Simulation summary

| Crystal | Case | Theory | Remark | ⟨σ_ion v⟩ for Maxwellian electrons at kT_e = 2 eV [m³/s] | ⟨σ_ion v⟩ for Maxwellian electrons at kT_e = 3 eV [m³/s] | ⟨σ_ion v⟩ for Maxwellian electrons at kT_e = 5 eV [m³/s] | ⟨σ_ion v⟩ for Maxwellian electrons at kT_e = 10 eV [m³/s] |
|---|---|---|---|---|---|---|---|
| gaseous H2CS | name: thioformaldehyde | binary-encounter-Bethe (BEB) theory on Hartree-Fock orbitals with an ωB97M-V threshold | not checked against measurements | 2.9e-16 | 2e-15 | 1.1e-14 | 5.1e-14 |